Relaxed structures from a DFT study of these cases:
- the reaction OH(surface) + HBr(g) → Br(surface) + H2O(g) on a rearranged form of amorphous Ta2O5 with OH, after replacing 0.8 OH per nm² by Br
- the reaction OH(surface) + 1/2 Br2(g) → Br(surface) + 1/2 O2(g) + 1/2 H2(g) on a rearranged form of amorphous Ta2O5 with OH, after replacing 0.8 OH per nm² by Br
- the reaction OH(surface) + HBr(g) → Br(surface) + H2O(g) on a rearranged form of amorphous Ta2O5 with OH, after replacing 1.6 OH per nm² by Br
- the reaction OH(surface) + 1/2 Br2(g) → Br(surface) + 1/2 O2(g) + 1/2 H2(g) on a rearranged form of amorphous Ta2O5 with OH, after replacing 1.6 OH per nm² by Br
- the reaction OH(surface) + HBr(g) → Br(surface) + H2O(g) on a rearranged form of amorphous Ta2O5 with OH, after replacing 2.4 OH per nm² by Br
- the reaction OH(surface) + 1/2 Br2(g) → Br(surface) + 1/2 O2(g) + 1/2 H2(g) on a rearranged form of amorphous Ta2O5 with OH, after replacing 2.4 OH per nm² by Br
- the reaction OH(surface) + HBr(g) → Br(surface) + H2O(g) on a rearranged form of amorphous Ta2O5 with OH, after replacing 3.1 OH per nm² by Br
- the reaction OH(surface) + 1/2 Br2(g) → Br(surface) + 1/2 O2(g) + 1/2 H2(g) on a rearranged form of amorphous Ta2O5 with OH, after replacing 3.1 OH per nm² by Br

They can include metastable forms and reference structures, such as a clean host or a free molecule. Learned potentials proposed many of the starting structures, and made any amorphous part.

The surface at one coverage (BrH11O65Ta24), relaxed in r2SCAN+rVV10 with the first 49 atoms held:
101
Lattice="11.1278 0 0 -0.443 11.4116 0 0 0 32" pbc="T T F"
H 3.724 9.519 2
H 2.882 7.387 2.176
O 2.842 9.295 2.318
O 2.924 6.495 2.567
H 0.595 9.244 2.573
H 1.854 0.684 3.546
O 0.745 9.534 3.479
H 6.773 5.905 3.679
O 9.882 7.999 3.74
O 7.698 6.181 3.752
O 4.599 10.291 3.785
O 2.536 0.328 4.125
O 4.84 5.154 4.054
Ta 2.679 9.712 4.248
Ta 3.183 6.081 4.387
O 7.596 0.341 4.471
O 9.711 10.951 4.577
H 5.228 4.593 4.747
O 1.61 5.16 4.701
O 10.525 2.332 4.774
O 10.202 5.142 4.752
Ta 9.133 6.652 4.841
O 3.209 7.957 4.753
Ta 5.841 0.005 5.033
O 1.934 2.64 4.963
Ta 10.502 9.309 5.037
O 4.866 1.625 5.154
Ta 9.224 1.087 5.33
Ta 0.371 3.85 5.551
O 7.918 2.576 5.663
O 1.227 9.525 5.707
Ta 3.028 1.444 5.814
O 8.508 8.423 5.819
O 3.427 10.754 5.916
O -0.254 7.551 6.128
O 3.652 5.793 6.381
O 8.093 5.995 6.474
O 5.946 4.169 6.618
O 5.814 10.594 6.649
Ta 7.89 4.029 6.814
O 9.86 3.814 6.904
O 9.649 0.663 7.041
O 5.704 8.032 6.97
O 10.435 9.963 7.014
O 1.763 1.004 7.234
O 3.557 2.826 7.165
O 1.224 3.877 7.188
Ta 7.494 7.897 7.373
O 2.809 8.551 7.393
Ta 0.802 8.473 7.534
Ta 4.335 4.614 7.552
Ta 4.375 9.508 7.598
Ta 0.212 0.017 8.227
O 1.289 6.763 8.377
O -0.046 2.038 8.538
O 7.716 9.39 8.474
O 3.784 11.14 8.54
O 8.008 3.54 8.594
Ta 1.958 2.703 8.718
O 1.018 10.018 8.693
O 10.285 8.079 8.754
O 5.388 5.533 8.858
Ta 10.046 3.595 8.988
O 2.943 4.579 8.981
O 10.019 5.434 8.967
O 7.728 6.818 8.988
O 4.799 8.905 9.349
O 3.563 2.221 9.637
O 9.697 11.105 9.694
O 1.578 0.872 9.782
O 0.809 3.909 9.861
Ta 1.724 5.865 9.927
Ta 3.417 0.307 10.089
Ta 9.656 6.991 10.103
Ta 8.188 10.155 10.185
O 6.699 11.291 10.205
Ta 6.517 5.916 10.32
O 3.028 7.037 10.472
O 9.411 3.113 10.733
O 0.169 6.597 10.933
O 2.852 9.963 10.933
O 8.676 8.462 10.952
O 8.348 5.621 11.119
O 6.259 4.247 11.218
Ta 4.138 8.575 11.15
O 5.662 7.171 11.28
O 4.712 0.751 11.465
Ta 7.964 3.638 11.831
O 2.264 5.016 11.946
Ta 6.411 0.174 12.05
O 5.348 9.735 12.013
O 7.311 1.939 12.162
O 7.97 10.69 12.175
H 1.584 4.519 12.414
H 2.575 5.739 12.54
H 8.206 10.064 12.866
Br 3.244 7.752 13.473
O 8.483 4.125 13.578
O 6.31 0.134 13.963
H 8.325 3.598 14.366
H 5.551 10.794 14.47

The surface at one coverage (Br2H10O64Ta24), relaxed in r2SCAN+rVV10 with the first 49 atoms held:
100
Lattice="11.1278 0 0 -0.443 11.4116 0 0 0 32" pbc="T T F"
H 3.724 9.519 2
H 2.882 7.387 2.176
O 2.842 9.295 2.318
O 2.924 6.495 2.567
H 0.595 9.244 2.573
H 1.854 0.684 3.546
O 0.745 9.534 3.479
H 6.773 5.905 3.679
O 9.882 7.999 3.74
O 7.698 6.181 3.752
O 4.599 10.291 3.785
O 2.536 0.328 4.125
O 4.84 5.154 4.054
Ta 2.679 9.712 4.248
Ta 3.183 6.081 4.387
O 7.596 0.341 4.471
O 9.711 10.951 4.577
H 5.228 4.593 4.747
O 1.61 5.16 4.701
O 10.525 2.332 4.774
O 10.202 5.142 4.752
Ta 9.133 6.652 4.841
O 3.209 7.957 4.753
Ta 5.841 0.005 5.033
O 1.934 2.64 4.963
Ta 10.502 9.309 5.037
O 4.866 1.625 5.154
Ta 9.224 1.087 5.33
Ta 0.371 3.85 5.551
O 7.918 2.576 5.663
O 1.227 9.525 5.707
Ta 3.028 1.444 5.814
O 8.508 8.423 5.819
O 3.427 10.754 5.916
O -0.254 7.551 6.128
O 3.652 5.793 6.381
O 8.093 5.995 6.474
O 5.946 4.169 6.618
O 5.814 10.594 6.649
Ta 7.89 4.029 6.814
O 9.86 3.814 6.904
O 9.649 0.663 7.041
O 5.704 8.032 6.97
O 10.435 9.963 7.014
O 1.763 1.004 7.234
O 3.557 2.826 7.165
O 1.224 3.877 7.188
Ta 7.494 7.897 7.373
O 2.809 8.551 7.393
Ta 0.803 8.472 7.534
Ta 4.338 4.617 7.553
Ta 4.376 9.505 7.603
Ta 0.208 0.019 8.225
O 1.292 6.759 8.374
O -0.05 2.04 8.532
O 7.713 9.391 8.478
O 3.77 11.14 8.534
O 8.009 3.542 8.596
Ta 1.957 2.702 8.713
O 1.022 10.024 8.689
O 5.387 5.551 8.85
O 10.292 8.082 8.758
Ta 10.05 3.598 8.99
O 2.949 4.572 8.982
O 10.024 5.439 8.955
O 7.734 6.821 8.983
O 4.791 8.915 9.357
O 3.552 2.207 9.64
O 9.695 11.097 9.695
O 1.558 0.87 9.78
O 0.813 3.909 9.856
Ta 1.727 5.859 9.923
Ta 3.387 0.291 10.079
Ta 9.664 6.981 10.099
Ta 8.195 10.141 10.19
O 6.677 11.275 10.2
Ta 6.513 5.933 10.319
O 3.036 7.033 10.458
O 9.432 3.137 10.735
O 0.175 6.591 10.93
O 8.683 8.459 10.948
O 2.84 9.956 10.936
O 8.344 5.626 11.11
O 6.238 4.275 11.216
Ta 4.12 8.563 11.165
O 5.669 7.199 11.277
O 4.698 0.738 11.454
Ta 7.944 3.63 11.807
O 2.274 5.016 11.935
Ta 6.389 0.15 11.996
O 7.29 1.927 12.011
O 5.326 9.742 12.039
O 7.956 10.683 12.166
H 1.615 4.498 12.408
H 2.582 5.739 12.535
H 8.185 10.085 12.883
Br 3.223 7.74 13.454
O 8.405 4.026 13.584
H 8.198 3.476 14.347
Br 6.358 0.299 14.508

The surface at one coverage (Br2H10O64Ta24), relaxed in r2SCAN+rVV10 with the first 49 atoms held:
100
Lattice="11.1278 0 0 -0.443 11.4116 0 0 0 32" pbc="T T F"
H 3.724 9.519 2
H 2.882 7.387 2.176
O 2.842 9.295 2.318
O 2.924 6.495 2.567
H 0.595 9.244 2.573
H 1.854 0.684 3.546
O 0.745 9.534 3.479
H 6.773 5.905 3.679
O 9.882 7.999 3.74
O 7.698 6.181 3.752
O 4.599 10.291 3.785
O 2.536 0.328 4.125
O 4.84 5.154 4.054
Ta 2.679 9.712 4.248
Ta 3.183 6.081 4.387
O 7.596 0.341 4.471
O 9.711 10.951 4.577
H 5.228 4.593 4.747
O 1.61 5.16 4.701
O 10.525 2.332 4.774
O 10.202 5.142 4.752
Ta 9.133 6.652 4.841
O 3.209 7.957 4.753
Ta 5.841 0.005 5.033
O 1.934 2.64 4.963
Ta 10.502 9.309 5.037
O 4.866 1.625 5.154
Ta 9.224 1.087 5.33
Ta 0.371 3.85 5.551
O 7.918 2.576 5.663
O 1.227 9.525 5.707
Ta 3.028 1.444 5.814
O 8.508 8.423 5.819
O 3.427 10.754 5.916
O -0.254 7.551 6.128
O 3.652 5.793 6.381
O 8.093 5.995 6.474
O 5.946 4.169 6.618
O 5.814 10.594 6.649
Ta 7.89 4.029 6.814
O 9.86 3.814 6.904
O 9.649 0.663 7.041
O 5.704 8.032 6.97
O 10.435 9.963 7.014
O 1.763 1.004 7.234
O 3.557 2.826 7.165
O 1.224 3.877 7.188
Ta 7.494 7.897 7.373
O 2.809 8.551 7.393
Ta 4.413 4.672 7.614
Ta 0.791 8.475 7.558
Ta 4.371 9.499 7.616
Ta 0.135 0.048 8.132
O 1.476 6.76 8.44
O 7.726 9.428 8.426
Ta 1.998 2.768 8.627
O 7.951 3.565 8.592
O 0.073 2.024 8.663
O 10.453 8.042 8.72
O 1.105 10.199 8.7
O 3.763 10.901 8.712
O 5.494 5.595 8.84
H 5.306 1.429 8.884
O 7.839 6.848 8.991
Ta 10.022 3.559 9.093
O 3.05 4.399 9.082
O 5.624 2.283 9.215
O 10.073 5.39 9.151
O 4.872 8.61 9.332
O 7.827 0.659 9.484
O 9.864 11.088 9.634
O 2.514 1.395 9.744
O 0.838 3.909 9.921
Ta 1.576 5.784 9.967
Ta 8.09 10.357 10.095
Ta 9.652 7.111 10.217
Ta 2.517 10.935 10.262
Ta 7.176 2.207 10.395
Ta 6.759 5.747 10.389
O 9.127 2.86 10.56
O 2.592 9.07 10.613
O 8.957 8.739 10.836
O 3.033 6.444 10.938
O 6.571 4.006 10.969
O 0.244 6.666 10.994
Ta 4.179 8.037 10.968
O 6.532 10.131 11.113
O 8.443 6.011 11.25
O 4.334 0 11.367
O 5.689 6.818 11.406
O 6.605 1.247 11.861
O 8.756 11.273 11.939
H 9.725 11.292 12.073
Br 0.819 11.203 12.152
O 4.586 9.109 12.451
Ta 5.416 10.901 12.516
H 8.267 11.006 12.767
O 6.965 10.619 13.696
Br 4.613 0.311 14.525
H 6.952 10.845 14.629

The surface at one coverage (Br3H9O63Ta24), relaxed in r2SCAN+rVV10 with the first 49 atoms held:
99
Lattice="11.1278 0 0 -0.443 11.4116 0 0 0 32" pbc="T T F"
H 3.724 9.519 2
H 2.882 7.387 2.176
O 2.842 9.295 2.318
O 2.924 6.495 2.567
H 0.595 9.244 2.573
H 1.854 0.684 3.546
O 0.745 9.534 3.479
H 6.773 5.905 3.679
O 9.882 7.999 3.74
O 7.698 6.181 3.752
O 4.599 10.291 3.785
O 2.536 0.328 4.125
O 4.84 5.154 4.054
Ta 2.679 9.712 4.248
Ta 3.183 6.081 4.387
O 7.596 0.341 4.471
O 9.711 10.951 4.577
H 5.228 4.593 4.747
O 1.61 5.16 4.701
O 10.525 2.332 4.774
O 10.202 5.142 4.752
Ta 9.133 6.652 4.841
O 3.209 7.957 4.753
Ta 5.841 0.005 5.033
O 1.934 2.64 4.963
Ta 10.502 9.309 5.037
O 4.866 1.625 5.154
Ta 9.224 1.087 5.33
Ta 0.371 3.85 5.551
O 7.918 2.576 5.663
O 1.227 9.525 5.707
Ta 3.028 1.444 5.814
O 8.508 8.423 5.819
O 3.427 10.754 5.916
O -0.254 7.551 6.128
O 3.652 5.793 6.381
O 8.093 5.995 6.474
O 5.946 4.169 6.618
O 5.814 10.594 6.649
Ta 7.89 4.029 6.814
O 9.86 3.814 6.904
O 9.649 0.663 7.041
O 5.704 8.032 6.97
O 10.435 9.963 7.014
O 1.763 1.004 7.234
O 3.557 2.826 7.165
O 1.224 3.877 7.188
Ta 7.494 7.897 7.373
O 2.809 8.551 7.393
Ta 0.807 8.467 7.533
Ta 4.336 4.611 7.55
Ta 4.375 9.511 7.604
Ta 0.216 0.013 8.225
O 1.285 6.734 8.343
O -0.055 2.033 8.54
O 7.718 9.387 8.482
O 3.776 11.167 8.534
O 8.006 3.541 8.592
Ta 1.946 2.703 8.716
O 1.025 10.017 8.688
O 10.307 8.08 8.772
O 5.401 5.506 8.868
Ta 10.047 3.6 8.984
O 2.95 4.581 8.98
O 10.012 5.441 8.961
O 7.739 6.823 8.987
O 4.797 8.937 9.35
O 3.534 2.253 9.695
O 9.71 11.09 9.699
O 1.579 0.868 9.765
O 0.802 3.915 9.83
Ta 1.729 5.877 9.911
Ta 3.417 0.316 10.089
Ta 9.679 6.981 10.115
Ta 8.204 10.145 10.195
O 6.718 11.31 10.21
Ta 6.532 5.928 10.315
O 3.001 7.108 10.408
O 9.4 3.145 10.733
O 0.196 6.573 10.942
O 8.693 8.455 10.953
O 2.853 9.993 10.956
O 8.356 5.633 11.118
O 5.656 7.188 11.245
Ta 4.122 8.585 11.167
O 6.272 4.269 11.256
O 4.741 0.766 11.454
Ta 7.974 3.647 11.85
H 3.137 4.226 11.753
O 2.456 4.907 11.843
Ta 6.423 0.167 12.02
O 5.358 9.753 12
O 7.324 1.947 12.076
O 7.979 10.686 12.171
H 2.804 5.594 12.455
H 8.22 10.099 12.895
Br 3.283 7.698 13.429
Br 8.612 4.181 14.123
Br 6.336 0.229 14.51

The surface at one coverage (Br3H9O63Ta24), relaxed in r2SCAN+rVV10 with the first 49 atoms held:
99
Lattice="11.1278 0 0 -0.443 11.4116 0 0 0 32" pbc="T T F"
H 3.724 9.519 2
H 2.882 7.387 2.176
O 2.842 9.295 2.318
O 2.924 6.495 2.567
H 0.595 9.244 2.573
H 1.854 0.684 3.546
O 0.745 9.534 3.479
H 6.773 5.905 3.679
O 9.882 7.999 3.74
O 7.698 6.181 3.752
O 4.599 10.291 3.785
O 2.536 0.328 4.125
O 4.84 5.154 4.054
Ta 2.679 9.712 4.248
Ta 3.183 6.081 4.387
O 7.596 0.341 4.471
O 9.711 10.951 4.577
H 5.228 4.593 4.747
O 1.61 5.16 4.701
O 10.525 2.332 4.774
O 10.202 5.142 4.752
Ta 9.133 6.652 4.841
O 3.209 7.957 4.753
Ta 5.841 0.005 5.033
O 1.934 2.64 4.963
Ta 10.502 9.309 5.037
O 4.866 1.625 5.154
Ta 9.224 1.087 5.33
Ta 0.371 3.85 5.551
O 7.918 2.576 5.663
O 1.227 9.525 5.707
Ta 3.028 1.444 5.814
O 8.508 8.423 5.819
O 3.427 10.754 5.916
O -0.254 7.551 6.128
O 3.652 5.793 6.381
O 8.093 5.995 6.474
O 5.946 4.169 6.618
O 5.814 10.594 6.649
Ta 7.89 4.029 6.814
O 9.86 3.814 6.904
O 9.649 0.663 7.041
O 5.704 8.032 6.97
O 10.435 9.963 7.014
O 1.763 1.004 7.234
O 3.557 2.826 7.165
O 1.224 3.877 7.188
Ta 7.494 7.897 7.373
O 2.809 8.551 7.393
Ta 4.412 4.673 7.613
Ta 0.79 8.471 7.557
Ta 4.373 9.498 7.609
Ta 0.128 0.051 8.129
O 1.475 6.757 8.438
O 7.711 9.422 8.439
Ta 1.997 2.768 8.628
O 7.95 3.559 8.591
O 0.071 2.025 8.666
O 10.455 8.044 8.722
O 1.109 10.203 8.699
O 3.756 10.916 8.676
O 5.495 5.592 8.842
H 5.334 1.405 8.923
O 7.839 6.847 8.992
Ta 10.019 3.562 9.093
O 3.051 4.399 9.082
O 10.067 5.391 9.15
O 5.627 2.26 9.275
O 4.878 8.636 9.338
O 7.82 0.659 9.508
O 9.857 11.075 9.62
O 2.523 1.398 9.742
O 0.838 3.912 9.919
Ta 1.581 5.785 9.967
Ta 8.075 10.35 10.114
Ta 9.653 7.113 10.221
Ta 2.512 10.922 10.221
Ta 7.187 2.199 10.441
Ta 6.759 5.747 10.392
O 9.129 2.864 10.566
O 2.585 9.067 10.601
O 8.966 8.741 10.846
O 3.04 6.452 10.931
O 6.575 4.006 10.978
O 0.246 6.665 10.991
Ta 4.183 8.046 10.97
O 8.443 6.011 11.25
O 6.564 10.146 11.184
O 3.947 11.379 11.286
O 5.693 6.832 11.401
O 6.644 1.234 11.926
O 8.83 11.327 11.9
H 9.808 11.374 11.956
Br 0.874 11.234 12.148
O 4.554 9.13 12.452
Ta 5.357 10.931 12.543
H 8.468 11.02 12.767
Br 7.114 10.297 14.296
Br 4.435 0.49 14.363

The surface at one coverage (Br4H8O62Ta24), relaxed in r2SCAN+rVV10 with the first 49 atoms held:
98
Lattice="11.1278 0 0 -0.443 11.4116 0 0 0 32" pbc="T T F"
H 3.724 9.519 2
H 2.882 7.387 2.176
O 2.842 9.295 2.318
O 2.924 6.495 2.567
H 0.595 9.244 2.573
H 1.854 0.684 3.546
O 0.745 9.534 3.479
H 6.773 5.905 3.679
O 9.882 7.999 3.74
O 7.698 6.181 3.752
O 4.599 10.291 3.785
O 2.536 0.328 4.125
O 4.84 5.154 4.054
Ta 2.679 9.712 4.248
Ta 3.183 6.081 4.387
O 7.596 0.341 4.471
O 9.711 10.951 4.577
H 5.228 4.593 4.747
O 1.61 5.16 4.701
O 10.525 2.332 4.774
O 10.202 5.142 4.752
Ta 9.133 6.652 4.841
O 3.209 7.957 4.753
Ta 5.841 0.005 5.033
O 1.934 2.64 4.963
Ta 10.502 9.309 5.037
O 4.866 1.625 5.154
Ta 9.224 1.087 5.33
Ta 0.371 3.85 5.551
O 7.918 2.576 5.663
O 1.227 9.525 5.707
Ta 3.028 1.444 5.814
O 8.508 8.423 5.819
O 3.427 10.754 5.916
O -0.254 7.551 6.128
O 3.652 5.793 6.381
O 8.093 5.995 6.474
O 5.946 4.169 6.618
O 5.814 10.594 6.649
Ta 7.89 4.029 6.814
O 9.86 3.814 6.904
O 9.649 0.663 7.041
O 5.704 8.032 6.97
O 10.435 9.963 7.014
O 1.763 1.004 7.234
O 3.557 2.826 7.165
O 1.224 3.877 7.188
Ta 7.494 7.897 7.373
O 2.809 8.551 7.393
Ta 4.337 4.617 7.548
Ta 0.813 8.425 7.558
Ta 4.382 9.502 7.622
Ta -0.196 11.41 8.194
O 1.304 6.751 8.44
O 7.73 9.394 8.477
O 3.809 11.216 8.543
O -0.043 2.036 8.552
O 7.991 3.511 8.583
Ta 1.906 2.77 8.698
O 1.035 10.014 8.688
O 10.29 8.074 8.765
O 2.922 4.594 8.945
O 5.382 5.496 8.889
Ta 10.017 3.594 8.992
O 9.948 5.432 8.973
O 7.702 6.827 8.999
O 4.787 8.953 9.351
O 1.722 0.955 9.724
O 9.782 11.091 9.704
O 3.63 2.376 9.793
O 0.768 3.937 9.785
Ta 3.492 0.278 10.134
Ta 1.785 5.884 10.06
Ta 9.668 6.987 10.121
O 7.284 0.007 10.196
Ta 8.253 10.171 10.173
Ta 6.518 5.922 10.334
H 3.888 3.009 10.489
O 3.012 7.181 10.48
O 9.402 3.17 10.755
O 0.178 6.581 10.951
O 8.699 8.471 10.95
O 2.886 10.03 10.965
O 8.338 5.665 11.144
O 6.305 4.232 11.225
O 5.64 7.175 11.288
Ta 4.178 8.581 11.258
O 4.846 0.814 11.414
Ta 8.004 3.689 11.895
O 5.492 9.791 11.886
Ta 6.528 0.206 12.014
Br 2.691 4.57 12.13
O 7.392 1.98 12.172
O 8.061 10.716 12.158
H 8.278 10.1 12.865
Br 3.345 8.081 13.528
Br 8.643 4.298 14.147
Br 6.349 0.127 14.491

The surface at one coverage (Br4H8O62Ta24), relaxed in r2SCAN+rVV10 with the first 49 atoms held:
98
Lattice="11.1278 0 0 -0.443 11.4116 0 0 0 32" pbc="T T F"
H 3.724 9.519 2
H 2.882 7.387 2.176
O 2.842 9.295 2.318
O 2.924 6.495 2.567
H 0.595 9.244 2.573
H 1.854 0.684 3.546
O 0.745 9.534 3.479
H 6.773 5.905 3.679
O 9.882 7.999 3.74
O 7.698 6.181 3.752
O 4.599 10.291 3.785
O 2.536 0.328 4.125
O 4.84 5.154 4.054
Ta 2.679 9.712 4.248
Ta 3.183 6.081 4.387
O 7.596 0.341 4.471
O 9.711 10.951 4.577
H 5.228 4.593 4.747
O 1.61 5.16 4.701
O 10.525 2.332 4.774
O 10.202 5.142 4.752
Ta 9.133 6.652 4.841
O 3.209 7.957 4.753
Ta 5.841 0.005 5.033
O 1.934 2.64 4.963
Ta 10.502 9.309 5.037
O 4.866 1.625 5.154
Ta 9.224 1.087 5.33
Ta 0.371 3.85 5.551
O 7.918 2.576 5.663
O 1.227 9.525 5.707
Ta 3.028 1.444 5.814
O 8.508 8.423 5.819
O 3.427 10.754 5.916
O -0.254 7.551 6.128
O 3.652 5.793 6.381
O 8.093 5.995 6.474
O 5.946 4.169 6.618
O 5.814 10.594 6.649
Ta 7.89 4.029 6.814
O 9.86 3.814 6.904
O 9.649 0.663 7.041
O 5.704 8.032 6.97
O 10.435 9.963 7.014
O 1.763 1.004 7.234
O 3.557 2.826 7.165
O 1.224 3.877 7.188
Ta 7.494 7.897 7.373
O 2.809 8.551 7.393
Ta 4.414 4.674 7.625
Ta 0.799 8.477 7.554
Ta 4.37 9.496 7.605
Ta 0.141 0.049 8.127
O 1.477 6.773 8.426
O 7.716 9.43 8.444
O 0.054 2.042 8.636
Ta 2.005 2.754 8.626
O 8.029 3.681 8.639
O 10.444 8.062 8.72
O 1.108 10.181 8.7
O 3.699 10.827 8.713
O 5.515 5.584 8.851
Br 5.463 2.115 9.047
O 7.872 6.842 8.983
Ta 10.071 3.603 9.079
O 3.031 4.408 9.062
O 10.265 5.431 9.145
O 4.871 8.588 9.333
O 7.979 0.732 9.588
O 9.907 11.058 9.636
O 2.41 1.338 9.751
O 0.872 3.871 9.947
Ta 1.519 5.782 9.949
Ta 8.111 10.351 10.11
Ta 9.681 7.146 10.226
Ta 2.505 10.902 10.262
Ta 6.793 5.714 10.377
Ta 7.417 2.209 10.637
O 9.261 2.937 10.647
O 2.597 9.048 10.634
O 3.016 6.419 10.892
Ta 4.18 7.992 10.95
O 8.97 8.749 10.88
O 6.636 3.979 11.027
O 0.265 6.734 11.024
O 6.564 10.183 11.128
O 8.498 5.971 11.204
O 3.954 11.384 11.317
O 5.723 6.796 11.383
O 8.868 11.309 11.931
O 6.764 1.224 12.038
H 9.849 11.313 11.989
Br 0.889 11.153 12.227
O 4.591 9.093 12.428
Ta 5.369 10.878 12.541
H 8.502 10.963 12.78
Br 7.128 10.144 14.253
Br 4.508 0.458 14.393
